First-principles data

1. O$_6$Si$_2$Ti (space group C222): RPBE (remark: doubtful: it includes the strain energy of another functional's geometry) formation energy per atom -2.60 eV atom⁻¹